First-principles data

With transition-state theory on optB88-vdW//r2SCAN+rVV10 (no better than guessing on published processes), we obtain for the initial uptake of MoCl5 after the inhibitor (dimethylamino)trimethylsilane (100 Pa; a full layer wherever it stays) on bare Mo(110) versus amorphous SiO2 with 4.1 Si-CH3 per nm² (precursor pressure at the surface 10 Pa) (remark: r2SCAN+rVV10 missed its lab check on sticking probabilities; first steps on ideal surfaces, not a film's selectivity; one patch of a glass that a learned potential made; the limits are for a further step that takes 1 s or no time; the slab may have a lower form; this approach missed its lab check on selectivity; uptake on Mo(110) may be too high) a lower limit of log10 of the uptake rate on Mo(110) over that on methylated SiO2 (250 °C) of 17.0, a lower limit of log10 of the uptake rate on Mo(110) over that on methylated SiO2 (400 °C) of 14.4, a lower limit of log10 of the uptake rate on Mo(110) over that on methylated SiO2 (550 °C) of 12.6, a upper limit of log10 of the uptake rate on Mo(110) over that on methylated SiO2 (250 °C) of 20.6, a upper limit of log10 of the uptake rate on Mo(110) over that on methylated SiO2 (400 °C) of 17.2 and a upper limit of log10 of the uptake rate on Mo(110) over that on methylated SiO2 (550 °C) of 15.0.